formula  space group  system  functional  remark  surface energy per unit area [J m-2]  experiment
ZrTa2WC4  No. 119  (100) face, thickness t = 4.5 Å  r2SCAN+SOC  doubtful: it includes the strain energy of another functional's geometry  1.52  -
cubic BaF2  No. 225  (110) face, thickness t = 10.9 Å  PBEsol+D3  -  0.65  BaF2 (Fm-3m): surface energy = 0.28 J/m² (experimental)
Pd8AuSn2  C2/m  (100) surface, 13.3 Å film  PET-OMAD-S (machine-learned potential)  -  1.38  -
Y3Sc2AlN6  C2/m  (010) surface, 14.7 Å film  DFT (LDA)  doubtful: it includes the strain energy of another functional's geometry  2.57  -
LaIr2GeP  P4/nmm  (100) surface, 6.2 Å film  HISS+SOC  doubtful: it includes the strain energy of another functional's geometry  1.37  -
Ta2WCo9  P-3m1  (0001) surface, 12.4 Å film  DFT-HSE06  doubtful: it includes the strain energy of another functional's geometry  3.06  -
YCo2BGe  I4mm  (100) surface, 3.7 Å film  vdW-DF3-opt1  doubtful: it includes the strain energy of another functional's geometry  2.27  -
Hf5Mn4Ga  No. 123  (110) face, thickness t = 8.9 Å  DFT-PBEsol  -  2.24  -
TaRh  No. 123  (101) face, thickness t = 9.1 Å  DFT-HSE06  doubtful: it includes the strain energy of another functional's geometry  2.56  -
Pt2Au  P-3m1  (0001) surface, 13.9 Å film  r2SCAN+SOC  -  1.51  -
Zr2O  P-3m1  (11-20) surface, 6.5 Å film  DFT (LDA)  doubtful: it includes the strain energy of another functional's geometry  2.27  -
SrMg2Au  No. 63  (110) face, thickness t = 12.3 Å  DFT-r2SCAN  -  0.82  -